Computed values

1. 4H-carborundum, Tc_Si center, 4H polytype, charge 0, spin 1/2, on the quasi-cubic site of Si, about C1 symmetry, nucleus: Si with 4 C at 1.87 to 1.89 Å, 3.1 Å from the atom with the most spin: hybrid DFT (HSE06) (remark: the isotropic part lacks core polarization) isotropic HFCC of ²⁹Si -17.7 MHz, axial spin-dipolar term b of the ²⁹Si A-tensor (A∥ = a_iso + 2b) -1.86 MHz
2. YF3 (010), reaction Y(OCH3)2* + F* → Y vacancy + YF(OCH3)2(g) at a top Y atom (originally bonded to 8 F), cell area 1.66 nm²: ωB97M-V//r²SCAN+rVV10 (remark: not checked against measurements) desorption energy of the etching product 6.79 eV
3. monoclinic ZrO2 (space group P21/c), C on O's site next to C on O's site, charge +1, spin 1/2, on the O site with 3 Zr at a mean 2.09 Å and the O site with 3 Zr at a mean 2.09 Å, about C1 symmetry, nucleus: O with 4 Zr at 2.13 to 2.34 Å, 2.74 Å from the atom with the most spin: hybrid DFT (HSE06) ¹⁷O Fermi contact term -5.23 MHz, anisotropic part b of the ¹⁷O hyperfine interaction (A∥ = a_iso + 2b) -1.93 MHz, ¹⁷O quadrupole coupling constant -0.78 MHz, quadrupole asymmetry parameter 0.47, Voronoi spin population of the atom 0.015 electrons, s contribution to the site's PAW-sphere spin magnetisation 0.001 electrons
4. α-cristobalite SiO2(101) with a single-silanol density of 4.9 nm⁻², band of the bend of OH bonded to Si (mixed with the motion of the slab's own bonds; the 3rd highest in wavenumber of 3 such; one mode per cell) at the reacting site after the step Ge-O-H* + HfCl4 → Ge-O-HfCl3* + HCl (earlier: GeCl4 binds at O-H and loses Cl as HCl, then H2O replaces the grafted group's Cl with OH, releasing HCl (three times)), simulation cell of 1.6 nm²: DFT-PBEsol (remark: not checked against measurements; the product may have lower forms; less sure, as it couples to atoms that were held) IR intensity per cell with the field normal to the surface 58 km/mol
5. zirconium disilicide (space group Cmcm, No. 63), solute Os atoms, Δμ_i ≤ 0 and vacancy E_f ≥ 0 as the only bounds on the rich limits, no limits from other compounds: RPBE on r²SCAN geometries (remark: not checked against measurements) Q_int (equilibrium, Zr-rich, from the most stable site) 3.59 eV, Q_int (equilibrium, Si-rich, from the most stable site) 3.59 eV
6. bilayer of GaSe-type Ga2SeTe (Te-Ga-Ga-Se from the bottom) on SnSe2 in AbC AbbA stacking, site letters run upward, cations lowercase and anions uppercase, layers constrained to equal in-plane lattice constants: rev-vdW-DF2 with spin-orbit coupling (remark: not checked against measurements; rough, as the gap is nearly or fully closed) absolute Γ-point VBM position (referenced to the vacuum above) -5.148 eV, layer 1 character of the valence-band maximum (bottom layer = 1) 0.00 %, layer 2 character of the valence-band maximum (bottom layer = 1) 100 %, CBM energy at the M point referenced to the top-surface vacuum level -5.430 eV, proportion of the conduction-band-edge state localised in layer 1 from the bottom 92 %, proportion of the conduction-band-edge state localised in layer 2 from the bottom 8 %
7. diffusive transport of tin in the bulk of rhodium: DFT-PBEsol (remark: the same calculation in r2SCAN missed its lab check) Sn_Rh–V_Rh pair migration barrier 2.06 eV
8. Re_Pd substitutional defect in amorphous Pd80Si20, avg. over sites: PBEsol on r²SCAN geometries (remark: not checked against measurements; a learned potential made the glass; some hops differ from the host atom's; only 1 site gave a value; sites were chosen for an easy hop of the host's atom) solute–vacancy binding energy for an adjacent Pd vacancy (positive = attraction) -0.25 eV
9. fluorinated anatase TiO2(101) (10.3 F nm⁻²), reaction Ti* + 4 F* + 3 H2(g) → Ti vacancy + TiH3F(g) + 3 HF(g) at a top Ti atom (originally bonded to 4 O and 2 F), cell area 1.16 nm²: RPBE//r²SCAN+rVV10 (remark: r2SCAN+rVV10 missed its lab check on which materials etch) ΔE_overall per atom removed 7.50 eV
10. alpha-Al2O3 (space group R-3c), Ca on Al's site next to a vacancy of O, charge 0, spin 1/2, about C1 symmetry, nucleus: Ca with 5 O at 2.09 to 2.44 Å, part of the defect, 3.03 Å from the atom with the most spin: r²SCAN on HSE06 geometries (remark: the isotropic part lacks core polarization) ⁴³Ca Fermi-contact hyperfine constant -78.6 MHz, anisotropic ⁴³Ca hyperfine constant b (A∥ = a + 2b) -7.45 MHz
11. Si–O bond cleavage in SiF3-OSiH3 (a cluster model of SiO2) by H3PO4 in aqueous solution, 1 additional explicit water molecule(s), etchant 1 mol/L, associative pathway: ωB97M-V/C-PCM//B3LYP-D4 (remark: this method missed its lab check; in ωB97M-V/SMD it lies below a neighboring minimum, so is no barrier from that side) ΔG_TS1 relative to the sum of the isolated reactants (Si–O bond making, T = 25 °C) 25.5 kJ mol⁻¹, free energy of the H-transfer transition state TS3 relative to the isolated reactants at 25 °C 33.1 kJ mol⁻¹
12. otherwise clean InP(110) surface, reaction AsH2C(CH3)3(g) + CH3* → AsHC(CH3)3* + CH4(g) (exchange with a surface group; the molecule's H atom bonds to the surface group's C atom, and the rest of the molecule stays on the surface) at a surface In atom, adjacent P-H group, surface supercell of 1.47 nm²: ωB97M-V//r²SCAN+rVV10 (remark: not checked against measurements) activation energy from the adsorbed state 1.31 eV, saddle-point energy relative to the separated reactants 0.16 eV, reverse activation energy from the adsorbed products 1.57 eV
13. Ca/Hf co-substituted wurtzite GaN with cation-site fractions of 8.33% Ca and 8.33% Hf, (0001) film, -2% biaxial strain, Ga40Ca4Hf4N48 SQS cell, homogeneous polarization switching via the h-BN-like structure: DFT (LDA) (remark: the same calculation in r2SCAN+rVV10 missed its lab check; real films switch at far lower fields) forward intrinsic coercive field (maximum-slope estimate from the switching path) 44.9 MV/cm, intrinsic E_c from the steepest slope of the path (backward) 41.3 MV/cm
14. gaseous Sc(NHMe)3, name: tris(methylamido)scandium: PBE0-D3(BJ)//ωB97X-D3(BJ) (remark: not checked against measurements) vertical ionization energy 7.57 eV, adiabatic ionization potential 7.41 eV
15. VSi2 (space group P6222), randomly placed Si vacancies, 12.2 per 100 lattice sites, or 18% of the Si sites, begun with parallel moments, atoms at rest, averaged over directions: r²SCAN + Kubo-Greenwood on PBEsol geometries (remark: the host has few or slow carriers, so it may be off severalfold; some moments ended antiparallel, which may not be the lowest order; the lattice partly rebuilt itself on relaxing; a cell changed shape, which a film might not allow; this functional tends to overestimate metals' moments) residual resistivity ρ_↑ of the spin channel parallel to the initial magnetic moments 450 μΩ-cm, residual resistivity ρ_↓ of the spin channel antiparallel to the initial magnetic moments 450 μΩ-cm
16. zinc blende Si0.5Ge0.5, interstitial vanadium atom, ordered alloy, defect charge +1, spin quantum number 2, close to Td: hybrid DFT (HSE06) (remark: the ground state is unsure; a mean over unlike nuclei or directions) total germanium spin population 0.58 electrons, total silicon spin population 0.48 electrons, total vanadium spin population 2.94 electrons
17. aqueous cleavage of the Si-O bond of Si(OH)F2-OH by HO2⁻ (keeping its O-O bond), explicit solvation by 3 further H2O, 1 mol dm⁻³ etchant, by an associative mechanism: PBE0-D3(BJ)/SMD//B3LYP-D4 (remark: this method missed its lab check) Gibbs energy of activation at 25 °C taken as the largest increase from the reactants or any preceding minimum on or off the reaction path 87.4 kJ mol⁻¹, log10 of the Eyring rate constant per bond (s⁻¹) at 25 °C and 1 M etchant -2.5
18. clean amorphous HfO2 surface, recoil ejection of O from the surface, individual trajectory of oxygen recoiling perpendicularly outward from 2.20 Å below the slab's highest atom, initial kinetic energy 11.48 eV, 4 O–Hf bonds to the surface, 0 K, 1.19 nm² cell: r²SCAN molecular dynamics (remark: a learned potential made the glass) ΔE_pot at 4.64 fs 0.83 eV, ΔE_pot at 9.56 fs 2.58 eV, ΔE_pot at 14.14 fs 4.46 eV, ΔE_pot at 20.7 fs 6.68 eV, ΔE_pot at 28.84 fs 7.96 eV, ΔE_pot at 36.77 fs 8.72 eV
19. tantalum trialuminide (space group I4/mmm, No. 139), D0₂₂, uniaxial tension along [100], other stresses relaxed: DFT (r2SCAN) volume strain ε_V in tension at ε = 1% 0.5 %, volume strain ε_V in tension at ε = 2.5% 1.4 %, volume strain ε_V in tension at ε = 5% 2.8 %, volume strain ε_V in tension at ε = 7.5% 4.4 %, volume strain ε_V in tension at ε = 10% 5.9 %, volume strain ε_V in tension at ε = 12.5% 7.2 %
20. ordered Hf0.5Zr0.5O2 (space group Pc, No. 7), Ga_Hf–N_O, polar orthorhombic phase, Hf and Zr in alternate (001) planes, charge +1, spin 1/2, on the O site with 2 Hf and 1 Zr at a mean 2.11 Å, about C1 symmetry, nucleus: Hf with 7 O at 2.08 to 2.30 Å, 3.07 Å from the atom with the most spin: r²SCAN on HSE06 geometries (remark: the isotropic part lacks core polarization) ¹⁷⁷Hf isotropic hyperfine parameter a_iso 23.3 MHz, ¹⁷⁷Hf anisotropic hyperfine parameter b (A∥ = a + 2b) 2.11 MHz
21. ordered GeSe0.25S0.75 (space group P-1, No. 2), Mo_Ge center, atomically ordered alloy, substitution at the 2i Wyckoff site, 3 neighbouring S atoms, average site–S distance 2.44 Å: r²SCAN+rVV10 net atomic charge of Mo from Bader analysis, defect charge state +1 1.28 e, net atomic charge of Mo from Bader analysis, defect charge state 0 1.09 e, net atomic charge of Mo from Bader analysis, defect charge state -1 0.94 e, net atomic charge of Mo from Bader analysis, defect charge state -2 0.82 e
22. a-Si3N4 surface model with 4.3 NH2 sites and 4.3 NH sites per nm², etch step (*N)3Si(NH2) + HCl(g) → (*N)3SiCl + NH3(g) (HCl replacing NH2), at the Si atom initially coordinated to four N atoms at 1.73, 1.73, 1.79 and 1.79 Å, breaking the 1.73 Å bond, 1.16 nm² supercell: r²SCAN+rVV10 (remark: this method missed its lab check on barriers; a higher saddle may lie on the way; its edge-sharing tetrahedra may be unusually reactive; one patch of a glass that a learned potential made; one site of one small amorphous model; the saddle covers only a later part of the step; the saddle covers only part of the step; the surface is metastable, as it has a lower form) reverse activation energy relative to the adsorbed products 0.84 eV
23. CH3C(CH2)NH2 surface species on a NiAl(100) slab with aluminum termination: rev-vdW-DF2 shortest interfacial C–Al bond, adsorbate C to surface Al 2.04 Å, shortest interfacial N–Al bond, adsorbate N to surface Al 2.03 Å, maximum C–C bond distance in the adsorbate 1.55 Å, adsorbate C–N bond length 1.54 Å
24. Nb at the Σ3 (112)[1-10] symmetric tilt grain boundary in fcc Ir, one solute atom per 0.72 nm²: DFT (r2SCAN) (remark: this method missed its lab check) segregation energy at the most stable site, relative to a substitutional site in bulk Ir (negative = favorable segregation) 0.15 eV